Computed values

fluorinated m-HfO₂(1̄11), F areal density 18.3 × 10¹⁴ cm⁻², reaction HfBr2* + F* + SiBr4(g) → HfBr3* + SiFBr3(g) at a top Hf atom (originally bonded to 6 F; already out on the surface, 6.3 Å from its lattice site), with surface reconstruction, 1.31 nm² surface cell
functional: ωB97M-V//r²SCAN+rVV10
remark: not checked against measurements; the surface has many rebuilt forms, and lower ones may exist; the surface is metastable, as it has a lower form
reaction energy for uptake of the ligand: -0.27 eV